CrRh5 (space group P-62m), (10-10) surface, 12.0 Å film | r2SCAN+rVV10 | work function φ 4.53 eV
In$_{2}$Au$_{5}$Sb$_{2}$ (space group P$\bar{3}$m1, no. 164), (0001) surface, 13.6 Å film | GGA-PBEsol | work function φ 4.90 eV
Cu$_{4}$Pt$_{3}$ (space group C2/m, no. 12), (100) surface, 10.4 Å film | r²SCAN | work function φ 4.81 eV
Pd$_{4}$PtMg (space group Cmmm, no. 65), (010) surface, 17.4 Å film | r2SCAN+SOC | work function φ 4.89 eV
TiNb$_{5}$C$_{6}$ (space group C2/m, no. 12), (010) surface, 14.1 Å film | BEEF-vdW | work function φ 4.01 eV
ZrMgSb, (100) film, about 11 Å thick (on the ordered crystal's own axes), with Cd for the outermost Mg | r²SCAN | work function φ 4.11 eV
Sn$_{2}$InY$_{2}$ (space group P4/mbm, no. 127), (100) surface, 7.7 Å film | GGA-PBEsol (remark: doubtful) | work function φ 3.52 eV
MgYPt2, (110) film, about 7 Å thick, with In for the outermost Mg | HSE03+SOC | work function φ 3.95 eV
Pd$_{3}$Te (space group I$\bar{4}$, no. 82), (110) surface, 14.4 Å film | r2SCAN-L | work function φ 4.50 eV
NiMo$_{2}$W$_{3}$ (space group Amm2, no. 38), (010) surface, 8.1 Å film | GGA-PBEsol | work function φ 4.26 eV
AlCu$_{2}$Pt (space group F$\bar{4}$3m, no. 216), (110) surface, 6.3 Å film | r²SCAN | work function φ 4.90 eV
Mo$_{3}$Zr$_{2}$Si$_{4}$ (space group P2$_{1}$/c, no. 14), (010) surface, 6.7 Å film | GGA-PBEsol | work function φ 3.78 eV